BaTaO3 (space group #221) by WC => density of states within about 0.2 eV of the Fermi level 0.240 states/eV per atom
TiSi (titanium monosilicide) (space group #65) by DFT-r2SCAN => lowest optical phonon at the zone centre (negative if imaginary) 140.9 cm⁻¹
NbSnS4 (space group #12) by PBE+D3(BJ) => lattice constant a 12.83 Å, lattice constant b 3.513 Å, lattice constant c 6.445 Å, density 4.479 g/cm³, mean distance to the nearest neighbour 2.491 Å, β of the conventional cell 119.8 °
ordered RuGe0.25Si0.75 (space group #146) by DFT-PBE => formation energy -0.50 eV/atom